r²SCAN+SOC gives Hf_{W} in trigonal Ta2WN3 (P3) (site fraction 1/6) a density of states within about 0.4 eV of the Fermi level of 0.299 states/eV per atom.

vdW-DF2 predicts that Zn_{Sn} in NiAs-type PtSn (P63/mmc) (site fraction 1/24) has a density of states within about 0.4 eV of the Fermi level of 0.464 states/eV per atom.

DFT (PBEsol) predicts that neutral v_{Pt} in tetragonal VPtGa (I4mm) (cell size N_atoms = 27) has a density of states within about 0.4 eV of the Fermi level of 0.730 states/eV per atom.

vdW-DF-cx gives neutral V_{Ge} (6-fold site) in hexagonal Ni6HfGe4 (P-6m2) (cell size N_atoms = 33) a density of states within about 0.4 eV of the Fermi level of 0.558 states/eV per atom.

DFT (PBEsol) predicts that neutral V_{Ru} in orthorhombic LaBiRu2O6 (Imm2) (cell size N_atoms = 30) has a density of states within about 0.4 eV of the Fermi level of 0.537 states/eV per atom, a spin polarisation near the Fermi level of 2.77 %, a net spin moment of the cell of 0.157 μB and a largest spin moment on one atom of 0.546 μB.

r2SCAN meta-GGA gives neutral v_{Al} (site 1 of 2) in orthorhombic V12MnAl3 (Pmmm) (cell size N_atoms = 32) a density of states within about 0.4 eV of the Fermi level of 1.133 states/eV per atom.

HSE06 hybrid DFT predicts that LuAlC (P21/m) has a density of states within about 0.4 eV of the Fermi level of 0.097 states/eV per atom.

r²SCAN+rVV10 predicts that tetragonal MgRh4ZnGa2 (P4/mmm) has a density of states within about 0.4 eV of the Fermi level of 0.286 states/eV per atom.

r2SCAN meta-GGA predicts that orthorhombic La2Pt4SnSi3 (C222) has a density of states within about 0.4 eV of the Fermi level of 0.480 states/eV per atom.

OFR2 predicts that neutral Hf_{Sn} in orthorhombic HfZrSn (Pnma) (cell size N_atoms = 24) has a density of states within about 0.4 eV of the Fermi level of 0.828 states/eV per atom.

DFT (PBEsol) gives rhombohedral Sr3LiAu2Sn3 (R32) a density of states within about 0.4 eV of the Fermi level of 0.338 states/eV per atom and a highest zone-centre vibration of the computed cell of 370.2 cm⁻¹.

DFT-LDA predicts that monoclinic GaB3N2P2 (Cm) has a density of states within about 0.4 eV of the Fermi level of 0.101 states/eV per atom.